Computed values

PBEsol run on Tl3BiTe4 [I4/mmm] finished: D(E) averaged from about 0.2 eV below to about 0.2 eV above EF = 0.510 states/eV per atom
WC run on cubic Laves phase SrPd2 [Fd-3m] finished: D(E) averaged from about 0.2 eV below to about 0.2 eV above EF = 0.487 states/eV per atom
PBEsol run on SnGe5C2 [Cmm2], at 4 GPa (remark: doubtful: the cell's symmetry or starting geometry may have kept it from a lower structure) finished: D(E) averaged from about 0.2 eV below to about 0.2 eV above EF = 0.217 states/eV per atom
PBEsol run on BaIrGe [P4/nmm], +3% biaxial strain in the (001) plane finished: D(E) averaged from about 0.2 eV below to about 0.2 eV above EF = 0.626 states/eV per atom, mean in-plane stress (negative in compression) = 3.177 GPa